Simulation summary

Au3Sb4Tb3 (I-43d), for T = 300 K; r²SCAN; cubic forces at classical thermal displacements percent of harmonic: 20; four phonon percent of heat carrying phonons scattering: 5; tunnelling percent of conductivity: 9
LiS2Sb (C2/c), holes; r2SCAN + SOC (remark: The undoped crystal's own electrons and holes change the coefficient by 10 μV/K or more up to 10¹⁸ per cm³ at 600 K and up to 10¹⁹ at 900 K, and the second set's often at heavier doping and lower temperature too. Those values hang on the gap, and on giving electrons and holes the same relaxation time. r2SCAN usually makes a gap too narrow. HSE06 gives these bands a gap of 0.92 eV); Seebeck coefficient at 600 K (doping 1e+18 per cm³): 414 μV/K; Seebeck coefficient at 600 K (doping 1e+19 per cm³): 245 μV/K; Seebeck coefficient at 600 K (doping 1e+20 per cm³): 96 μV/K
Ca3Ga2P4 (C2/c); r²SCAN; rms displacement along one axis at 0 K (Ca): 0.055 Å; rms displacement along one axis at 0 K (Ga): 0.043 Å; rms displacement along one axis at 0 K (P): 0.051 Å
Sc2AsTe (R-3m); PBEsol + SOC; resistivity rise at 300 K: 0.37 % per K; resistivity at 77 K: 3.0 μΩ cm; resistivity of 8nm wire along best of three axes at 300 K: 35 μΩ cm; current weighted mean free path at 300 K: 8.1 nm; Drude lifetime at 300 K: 15 fs; electronic thermal conductivity by Wiedemann Franz at 300 K: 33 W/(m K)
Se4TeZn5 (R3m); r²SCAN (remark: without LO-TO splitting); highest zone-center phonon frequency: 239 cm-1
Se2Te4W3 (P3m1); r2SCAN and r2SCAN+rVV10; highest polar longitudinal frequency: 293 cm-1
SnSr4Te5 (I4); r2SCAN+rVV10 (remark: without LO-TO splitting); highest zone-center phonon frequency: 132 cm-1
Y3Rh9Sn3Si2 (P-62m); r2SCAN + SOC (remark: The undoped crystal's own electrons and holes change the coefficient by 10 μV/K or more up to 10²¹ per cm³ at 300 K, up to 10²¹ at 600 K and up to 10²¹ at 900 K, and the second set's often at heavier doping and lower temperature too. Those values, of which some even have their sign reversed, hang on the overlap, and on giving electrons and holes the same relaxation time. HSE06 gives these bands no gap); undoped conductivity over relaxation time (300 K): 110 ×10¹⁸ per Ω m s; undoped conductivity over relaxation time (600 K): 120 ×10¹⁸ per Ω m s; undoped conductivity over relaxation time (900 K): 130 ×10¹⁸ per Ω m s
Ca2O4Ti (I4/mmm); r²SCAN (remark: without LO-TO splitting); highest zone-center phonon frequency: 623 cm-1
AuLaO3 (Pbcm); r²SCAN (remark: without LO-TO splitting); highest zone-center phonon frequency: 664 cm-1
ClHSr (P4/nmm), electrons; r2SCAN + SOC; Seebeck coefficient at 600 K (doping 1e+18 per cm³): -509 μV/K; Seebeck coefficient at 600 K (doping 1e+19 per cm³): -313 μV/K; Seebeck coefficient at 600 K (doping 1e+20 per cm³): -135 μV/K
Ag3AsO4 (C2/c), electrons; HSE06 + SOC; Seebeck coefficient at 600 K (doping 1e+18 per cm³): -485 μV/K; Seebeck coefficient at 600 K (doping 1e+19 per cm³): -289 μV/K; Seebeck coefficient at 600 K (doping 1e+20 per cm³): -117 μV/K